[PET-OMAD-S (machine-learned potential)] cubic In2Rh in Fm-3m: bulk modulus = 101 GPa
[HSE06] cubic Zn4PdNi3As4 in P-43m: bulk modulus = 115 GPa
[HSEsol] cubic SnZnTi6 in Pm-3: bulk modulus = 130 GPa
[PBEsol] KGaAsH in P3m1: bulk modulus = 34 GPa
[WC] trigonal Al3GaN2P2 in P3m1: bulk modulus = 117 GPa
[PET-MAD-S 1.6 (machine-learned potential)] monoclinic InScF4 in C2/c: bulk modulus = 25 GPa
[HSE06] tetragonal AlInScZr in I4/mmm: bulk modulus = 90 GPa
[r2SCAN] hexagonal tungsten silicide in P6_222: bulk modulus = 238 GPa [experiment: WSi2 (I4/mmm): bulk modulus 222 GPa]